crystal; symmetry; case; functional; remark; result
monoclinic In5AlAs6; C2, #5; neutral As antisite on the In site (AsIn) (site 4 of 5), supercell size: 36 atoms, reference: pure elements; MS-B86bl; doubtful: it includes the strain energy of another functional's geometry; E_f 1.67 eV
Al7As5Sb2; R3m; Ge substituting for Al (site 7 of 7), 1 in 21; DFT-r2SCAN; doubtful; "net spin magnetic moment per cell 0.250 μB; largest on-site spin moment 0.034 μB"
NiSi2; Fm-3m; Mn substituting for Si, 1 in 16; DFT-r2SCAN; -; "average DOS within approximately ±0.4 eV of the Fermi level 0.221 states/eV per atom; spin polarization near the Fermi level 1.76 %; net spin magnetic moment per cell 4.414 μB; largest on-site spin moment 3.741 μB"
tetragonal Cs2NiBr5; I4mm, #107; (100) face, 18.8 Å slab; HLE16; -; largest on-site spin moment 0.699 μB
Pb3SSe2; P21/m; (010) surface, 8.5 Å film; DFT-HSE06; -; γ_surf 0.24 J/m²
monoclinic ordered PbHf0.5Zr2.5O7; Pm, #6; -; MGGAC; -; theoretical band gap E_g 3.57 eV
rhombohedral K2MgC2O6; R-3m, #166; -; evGW0@r2SCAN; -; "theoretical widest DOS gap near the Fermi level E_F 8.070 eV; theoretical electronic gap between occupied and empty levels 8.070 eV"
trigonal IrSn; P-3m1, #164; W replacing Sn (WSn), site fraction 1/18; DFT-r2SCAN; -; "lattice parameter along the a axis 3.986 angstrom; c-axis lattice parameter 5.619 angstrom; average bond length at the dopant site (6 nearest neighbors) 2.525 angstrom; change in average atomic volume -0.449 %"
Li2SrAsH; Cmcm; (100) surface, 6.3 Å film; SG4; -; γ_surf 0.75 J/m²
tetragonal Ti2Si; I4/mcm, #140; (100) face, 9.1 Å slab; DFT-PBEsol; -; WF 3.08 eV
Li2PbO3; -; (010) film, about 14 Å thick, with Zr for the outermost Pb; vdW-DF-cx; -; ionization potential 5.46 eV
α-Po; -; (311) face, 11.9 Å slab; DFT-r2SCAN; -; "avg. NN distance r_NN 3.148 angstrom; vertical distance between the film's topmost and bottommost nuclei 10.25 angstrom; minimum distance between any two atoms 3.067 angstrom"
SnSb3Te6; Cm; -; MACE-MPA-0 (machine-learned potential); doubtful: it includes the strain energy of another functional's geometry; formation energy -0.19 eV atom⁻¹
orthorhombic CsGdMnSe3; Cmcm, #63; Sb replacing Se (SbSe) (next to 2 Mn), site fraction 1/18; DFT-PBEsol; not the ground state; "lattice parameter along the a axis 4.170 angstrom; unit cell dimension b 15.95 angstrom; c-axis lattice parameter 11.03 angstrom; average bond length at the dopant site (2 nearest neighbors) 2.661 angstrom; change in average atomic volume 1.409 %"
rhombohedral AlB3N4; R3m, #160; As replacing N (AsN) (site 2 of 4), 25% As-doped; DFT-HSE06; -; theoretical electronic gap between occupied and empty levels 0.000 eV
MgHgSi2As4; I-4; Sb substituting for Si (site 2 of 2), 1 in 16; DFT-PBEsol; doubtful: the k-mesh, or the interpolation on it, may be too coarse; energy of substitution 1.23 eV
orthorhombic Mg5Y3; Cmmm, #65; Zn replacing Mg (ZnMg) (site 3 of 3), site fraction 1/20; DFT-r2SCAN; -; energy of substitution -0.41 eV
triclinic ordered In0.5Al0.5Se; P-1, #2; (100) face, 14.8 Å slab; WC; -; E_vac − E_CBM 3.79 eV
tetragonal MgPd2Ag; P4/mmm, #123; neutral Ag antisite on the Mg site (AgMg), 32 atoms per supercell; rev-vdW-DF2; -; average DOS within approximately ±0.4 eV of the Fermi level 0.369 states/eV per atom
hexagonal Ta2Mn3Si; P63/mmc, #194; -; HISS; -; magnetization M 1.04 μB per atom
trigonal In2AlPAs2; P-3m1, #164; (10-10) face, 6.7 Å slab; DFT-HSE06; doubtful: it includes the strain energy of another functional's geometry; γ_surf 0.34 J/m²
Ba3Ti2O6; I4/mmm; (101) surface, 3.9 Å film; HSEsol; -; average DOS within approximately ±0.2 eV of the Fermi level 0.574 states/eV per atom
Y2Pt2In3; C2/m; -; DFT-r2SCAN; -; "lattice parameter along the a axis 10.42 angstrom; unit cell dimension b 4.364 angstrom; c-axis lattice parameter 7.381 angstrom; density ρ 9.773 g/cm3; avg. NN distance r_NN 2.823 angstrom; β (conventional cell) 112.5 °"
tetragonal Rb2GeCl4Br2; I4/mmm, #139; Te replacing Cl (TeCl), site fraction 1/16; DFT (LDA); -; "net spin magnetic moment per cell 1 μB; largest on-site spin moment 0.383 μB"
monoclinic RhNiCu2; C2/m, #12; (010) face, 5.1 Å slab; DFT-HSE06; doubtful: it includes the strain energy of another functional's geometry; γ_surf 1.41 J/m²
Y2Ta2C3; C2/m; (001) surface, 10.9 Å film; DFT-HSE06; -; theoretical band gap E_g 0.00 eV
monoclinic Tl2HgBr4; C2/m, #12; -; DFT-HSE06; -; formation energy -0.82 eV atom⁻¹
monoclinic CuAlBr4; C2, #5; -; GW (G₀W₀@HSE06); -; median of the optical transition energies 10.39 eV
orthorhombic ZnSiN2; Pna21; Au substituting for Si, 1 in 8; DFT-HSE06; -; "theoretical widest DOS gap near the Fermi level E_F 1.768 eV; theoretical electronic gap between occupied and empty levels 1.423 eV; net spin magnetic moment per cell 3 μB; largest on-site spin moment 0.684 μB"
tetragonal Y2AgAl8; P4/mmm, #123; -; DFT-PBEsol; -; average DOS within approximately ±0.4 eV of the Fermi level 0.352 states/eV per atom
trigonal TiNi3Zn2; P-3m1, #164; (10-10) face, 7.1 Å slab; DFT-HSE06; -; average DOS within approximately ±0.2 eV of the Fermi level 0.467 states/eV per atom
monoclinic MgAgF4; P21/c, #14; -; r2SCAN+SOC; -; average DOS within approximately ±0.4 eV of the Fermi level 0.302 states/eV per atom